DFT results

Within r2SCAN meta-GGA, the (10-10) surface of YAuO2 (P63/mmc) is found to have a surface energy of 0.81 J/m2.

The (110) facet of Al2BeGeN4 (I-42m, no. 121) was studied in r2SCAN meta-GGA, where its surface energy equals 2.40 J/m2.

The (301) facet of Ag2CdO4Si (I-4, no. 82) was studied in r2SCAN meta-GGA, where its surface energy equals 0.70 J/m2.

The (111) facet of yttrium indium silicide Y6InSi2 (Immm, no. 71) was studied in r2SCAN meta-GGA, where its surface energy equals 1.15 J/m2.

Within r2SCAN+rVV10, the (1-10) facet of F40PSb7 (P-1, no. 2) is found to have a surface energy of 0.15 J/m2.

The (211) surface of FeB-type LaSi (Pnma) was studied in r2SCAN meta-GGA, where its surface energy equals 0.93 J/m2.

Within r2SCAN+rVV10, the (010) surface of Ba2La2Se5 (Cmce) is found to have a surface energy of 0.71 J/m2.

The (311) surface of ZnSc2Se4 (Fd-3m) was studied in r2SCAN meta-GGA, where its surface energy equals 0.62 J/m2.

Within r2SCAN+rVV10, the (010) facet of CdCu2GeSe2Te2 (Fmm2, no. 42) is found to have a surface energy of 0.53 J/m2.

The (30-31) facet of intermetallic AcIr3Ga2 (P6/mmm, no. 191) was studied in r2SCAN meta-GGA, where its surface energy equals 1.68 J/m2.

Within r2SCAN meta-GGA, the (111) facet of lanthanum cobalt iridium oxide La2CoIrO6 (P2_1/c, no. 14) is found to have a surface energy of 1.37 J/m2.

Within r2SCAN+rVV10, the (010) surface of Sc7Sb2Te2 (Imm2) is found to have a surface energy of 0.92 J/m2.

Within r2SCAN meta-GGA, the (331) surface of MnPt6Cu (Fm-3m) is found to have a surface energy of 1.98 J/m2.

Within r2SCAN meta-GGA, the (100) facet of intermetallic Nb3WMo6 (P2_1/m, no. 11) is found to have a surface energy of 3.21 J/m2.

The (111) surface of Ge (Fm-3m) was studied in r2SCAN meta-GGA, where its surface energy equals 0.34 J/m2. In experiments on Ge (Fd-3m), the surface energy is 1.06 J/m² ((111) face, near liquid nitrogen temperature).

Within r2SCAN meta-GGA, the (011) facet of rhodium aluminum silicide RhAlSi (P2_1/m, no. 11) is found to have a surface energy of 1.18 J/m2.

Within r2SCAN meta-GGA, the (111) facet of Mg15O48RuSi16 (Cm, no. 8) is found to have a surface energy of 0.99 J/m2.

The (212) facet of yttrium nickel rhodium boride YNiRh2B (P4/mmm, no. 123) (no spin) was studied in r2SCAN meta-GGA, where its surface energy equals 2.27 J/m2.

Within r2SCAN+rVV10, the (211) facet of cubic antiperovskite Ca3OPb is found to have a surface energy of 1.08 J/m2.

Within r2SCAN meta-GGA, the (10-11) facet of K3O6Te2Tl (P-3, no. 147) is found to have a surface energy of 0.19 J/m2.

The (112) surface of Y3Au4Al7 (C2/m) was studied in r2SCAN meta-GGA, where its surface energy equals 1.22 J/m2.

The (11-1) facet of Cu2HgS2SnTe2 (C2, no. 5) was studied in r2SCAN meta-GGA, where its surface energy equals 0.35 J/m2.

The (001) facet of vanadium oxide V4O7 (P-1, no. 2) was studied in r2SCAN+U+rVV10, where its surface energy equals 1.39 J/m2.

The (100) surface of Y2GaSbO7 (Imma) was studied in r2SCAN meta-GGA, where its surface energy equals 1.83 J/m2.

The (10-11) facet of barium vanadium oxide Ba3V2O8 (R-3m, no. 166) was studied in r2SCAN+rVV10, where its surface energy equals 0.81 J/m2.

The (110) facet of intermetallic Ir2BeAl (Fm-3m, no. 225) was studied in r2SCAN meta-GGA, where its surface energy equals 2.66 J/m2.

Within r2SCAN meta-GGA, the (01-13) facet of scandium indium oxide Sc4In2O9 (P-3c1, no. 165) is found to have a surface energy of 1.52 J/m2.

The (121) facet of hafnium osmium silicide HfOsSi (Ima2, no. 46) was studied in r2SCAN meta-GGA, where its surface energy equals 2.62 J/m2.

The (112) facet of tantalum vanadium boride Ta2VB4 (Immm, no. 71) was studied in r2SCAN meta-GGA, where its surface energy equals 2.87 J/m2.

Within r2SCAN meta-GGA, the (111) facet of Heusler Co2FeGe (Fm-3m, no. 225) is found to have a surface energy of 2.36 J/m2.

The (10-12) facet of yttrium silicide Y5Si3 (P6_3/mcm, no. 193) was studied in r2SCAN meta-GGA, where its surface energy equals 1.17 J/m2.

The (010) facet of tantalum niobium oxide TaNbO4 (C2/m, no. 12) was studied in r2SCAN meta-GGA, where its surface energy equals 1.12 J/m2.